| crystal | space group | method | remark | energy of mixing from Mg2La4HgSn and Ag2La4HgSn in the Pmmm structure [meV/atom] |
|---|---|---|---|---|
| MgAgLa₄HgSn | Pmmm | LDA | doubtful: the cell and its end members may not have kept one structure | 16.68 |